Simulation summary

SevenNet-l3i5 (machine-learned potential) predicts that a neutral vacant Mn site (Va(Mn)) in cubic MnCrNb2 in Fm-3m (32-atom cell, from the pure elements) has an energy of formation of 1.46 eV.
DFT-PBEsol gives a neutral vacant vanadium site (Va(V)) (next to 4 Mo and 4 V) in cubic MoV3 in Fm-3m (32-atom cell, V-rich) an energy of formation of 2.90 eV.
r2SCAN+SOC gives a neutral B interstitial defect (B(i)) in monoclinic Al4Cu3Pt2 in P2/m (36-atom cell, from the pure elements) (remark: doubtful: it includes the strain energy of another functional's geometry) an energy of formation of 0.87 eV.
SevenNet-0 (machine-learned potential) gives neutral antisite Ga on the Co sublattice (Ga(Co)) in rhombohedral Ga3Co3Ge in R-3m (28-atom cell, from the pure elements) an energy of formation of 1.94 eV.
SOGGA11 gives a neutral vacant Ni site (Va(Ni)) in monoclinic NiSr2Ge2 in C2/m (30-atom cell, from the pure elements) (remark: doubtful: it includes the strain energy of another functional's geometry) an energy of formation of 1.40 eV.
DFT-PBEsol predicts that a neutral H interstitial in CuInGa4Se8 in P-42m (28-atom cell, from the pure elements) has an energy of formation of 1.11 eV.
DFT-HSE06 predicts that a neutral vacant N site (Va(N)) in orthorhombic GaHf3N in Cmcm (30-atom cell, from the pure elements) (remark: doubtful: it includes the strain energy of another functional's geometry) has an energy of formation of 4.41 eV.
DFT-PBEsol gives a neutral vacant Ge site (Va(Ge)) (next to 3 Ge, 2 Si, 2 Ti and 3 V) in monoclinic VTi3Ge4Si4 in C2 (36-atom cell, from the pure elements) an energy of formation of 1.98 eV.
SCAN+rVV10 predicts that neutral antisite Ga on the P sublattice (Ga(P)) (site 2 of 2) in rhombohedral ordered In0.25Ga0.75P0.5Sb0.5 in R3m (32-atom cell, from the pure elements) (remark: doubtful: it includes the strain energy of another functional's geometry) has an energy of formation of 1.41 eV.
PET-MAD-S 1.6 (machine-learned potential) gives a neutral Sn-on-Mg antisite (14-fold site) in Mg4PdAg2Sn in R-3m (32-atom cell, from the pure elements) an energy of formation of 0.59 eV.
MACE-MPA-0 (machine-learned potential) predicts that a neutral La interstitial (La(i)) in monoclinic Bi2PdLa in C2/m (32-atom cell, from the pure elements) has an energy of formation of 0.04 eV.
DFT-PBEsol gives a neutral vacant Sr site (Va(Sr)) (site 2 of 2) in trigonal SnTi2Sr3O9 in P-3m1 (30-atom cell, from the pure elements) (remark: doubtful) an energy of formation of 8.87 eV.
DFT-PBEsol predicts that a neutral vacant Se site (Va(Se)) (site 1 of 3) in monoclinic ordered HfSnS2.5Se1.5 in Pm (24-atom cell, from the pure elements) (remark: doubtful: it includes the strain energy of another functional's geometry) has an energy of formation of 1.19 eV.
DFT-PBEsol predicts that neutral antisite Zn on the Zr sublattice (Zn(Zr)) in tetragonal Zn3Zr2 in P4/mbm (30-atom cell, Zr-rich) has an energy of formation of 1.93 eV.
DFT-r2SCAN predicts that a neutral vacant Ge site (Va(Ge)) in hexagonal Fe6Ge2P in P-62m (27-atom cell, from the pure elements) (remark: doubtful: it includes the strain energy of another functional's geometry) has an energy of formation of 0.67 eV.
DFT-HSE06 gives neutral antisite Pd on the Cu sublattice (Pd(Cu)) (site 2 of 2) in orthorhombic SnPdCu2 in Pmn2_1 (32-atom cell, from the pure elements) (remark: doubtful: it includes the strain energy of another functional's geometry) an energy of formation of -0.77 eV.
DFT-PBEsol gives a neutral As vacancy (site 1 of 2) in GaAl2N2As in P3m1 (48-atom cell, from the pure elements) an energy of formation of -0.91 eV.
DFT (LDA) predicts that neutral antisite Mg on the Ga sublattice (Mg(Ga)) (5-fold site) in tetragonal ordered SrMg2In0.5Ga1.5 in P-4m2 (30-atom cell, from the pure elements) (remark: doubtful: it includes the strain energy of another functional's geometry) has an energy of formation of 1.07 eV.
r2SCAN-L predicts that a neutral P vacancy in ScPt5P in P4/mmm (28-atom cell, from the pure elements) (remark: doubtful: it includes the strain energy of another functional's geometry) has an energy of formation of 2.17 eV.
DFT-r2SCAN predicts that a neutral Ge-on-Te antisite (next to 3 Ag and 3 Sb) in Ag4GeSb3Te8 in R-3m (32-atom cell, from the pure elements) has an energy of formation of 1.13 eV.
mBEEF predicts that a neutral vacant Ga site (Va(Ga)) (site 2 of 3) in tetragonal Al2Ga8Zn in P4/mmm (33-atom cell, from the pure elements) (remark: doubtful: it includes the strain energy of another functional's geometry) has an energy of formation of 0.42 eV.
PET-MAD-S 1.6 (machine-learned potential) gives a neutral vacant Si site (Va(Si)) in hexagonal Cu4Hf3Si2 in P-62m (27-atom cell, from the pure elements) an energy of formation of 2.89 eV.
DFT-r2SCAN predicts that a neutral O vacancy (next to 2 Ti) in Sr4TaTi3O12 in Im-3m (40-atom cell, from the pure elements) has an energy of formation of 6.51 eV.
rev-vdW-DF2 predicts that a neutral In vacancy (site 3 of 3) in In3GaAl3P7 in Imm2 (28-atom cell, from the pure elements) (remark: doubtful: it includes the strain energy of another functional's geometry) has an energy of formation of 3.91 eV.